{"compound": "Ni2GeSi", "space_group": "P21/m", "system": "dilute Ga solute", "method": "DFT (r2SCAN)", "remark": "it replaces Si; with a chemical potential of -0.53 eV for the replaced atom", "E_sol relative to the pure solute element [eV]": -0.35}
{"compound": "Ti3Rh2In3", "space_group": "P-62m, #189", "system": "dilute Si impurity", "method": "DFT (r2SCAN)", "remark": "it replaces Rh; with a chemical potential of -1.35 eV for the replaced atom", "E_sol relative to the pure solute element [eV]": -0.40}
{"compound": "211 MAX phase V2AlC", "system": "dilute Ir impurity", "method": "DFT (r2SCAN)", "remark": "it replaces Al; with a chemical potential of -0.67 eV for the replaced atom", "E_sol relative to the pure solute element [eV]": -0.65}
{"compound": "perovskite Ti3AlN", "system": "dilute Au impurity", "method": "DFT (r2SCAN)", "remark": "it replaces Al; with a chemical potential of -0.78 eV for the replaced atom", "E_sol relative to the pure solute element [eV]": -1.47}
{"compound": "Ti8ON7", "space_group": "Fm-3m, #225", "system": "dilute Mo impurity", "method": "DFT (r2SCAN)", "remark": "it replaces Ti; with a chemical potential of -1.0 eV for the replaced atom", "E_sol relative to the pure solute element [eV]": 2.22}
{"compound": "Ta2Ge", "space_group": "Pnma, #62", "system": "dilute Ga impurity", "method": "DFT (r2SCAN)", "remark": "it replaces Ge; with a chemical potential of -0.87 eV for the replaced atom", "E_sol relative to the pure solute element [eV]": -0.71}
{"compound": "AlTi3N4", "space_group": "Pm-3m, #221", "system": "dilute O substitutional on N", "method": "DFT (r2SCAN)", "remark": "with a chemical potential of -2.84 eV for the replaced atom", "E_sol relative to the pure solute element [eV]": -4.54}
{"compound": "W2C", "space_group": "Pbcn, #60", "system": "dilute Sb impurity", "method": "DFT (r2SCAN)", "remark": "it replaces W; with a chemical potential of 0.0 eV for the replaced atom", "E_sol relative to the pure solute element [eV]": 4.85}
{"compound": "CuAu-I-type MnPt", "system": "dilute Bi impurity", "method": "DFT (r2SCAN)", "remark": "it replaces Mn; with a chemical potential of -1.23 eV for the replaced atom", "E_sol relative to the pure solute element [eV]": 2.15}
{"compound": "CoFe2Se4", "space_group": "C2/m", "system": "dilute Cu solute", "method": "DFT (r2SCAN)", "remark": "it replaces Co; with a chemical potential of -0.36 eV for the replaced atom", "E_sol relative to the pure solute element [eV]": -0.02}
{"compound": "V6C5", "space_group": "P3112, #151", "system": "dilute Zn impurity", "method": "DFT (r2SCAN)", "remark": "it replaces V; with a chemical potential of -1.21 eV for the replaced atom", "E_sol relative to the pure solute element [eV]": 2.45}
{"compound": "tetragonal perovskite SrRuO3", "space_group": "I4/mcm, #140", "system": "dilute F substitutional on O", "method": "DFT (r2SCAN)", "remark": "with a chemical potential of -1.92 eV for the replaced atom", "E_sol relative to the pure solute element [eV]": -2.68}
{"compound": "ScAg2Al", "space_group": "Fm-3m, #225", "system": "dilute Sn impurity", "method": "DFT (r2SCAN)", "remark": "it replaces Al; with a chemical potential of -0.43 eV for the replaced atom", "E_sol relative to the pure solute element [eV]": -0.44}
{"compound": "Ta2Ni21B6", "space_group": "Fm-3m, #225", "system": "dilute Sc impurity", "method": "DFT (r2SCAN)", "remark": "it replaces Ta; with a chemical potential of -1.81 eV for the replaced atom", "E_sol relative to the pure solute element [eV]": -2.42}
{"compound": "YNi12B6", "space_group": "R-3m", "system": "dilute Si solute", "method": "DFT (r2SCAN)", "remark": "it replaces B; with a chemical potential of -0.95 eV for the replaced atom", "E_sol relative to the pure solute element [eV]": -0.85}
{"compound": "Ti5Ge3", "space_group": "P63/mcm, #193", "system": "dilute Ga impurity", "method": "DFT (r2SCAN)", "remark": "it replaces Ge; with a chemical potential of -1.94 eV for the replaced atom", "E_sol relative to the pure solute element [eV]": -1.33}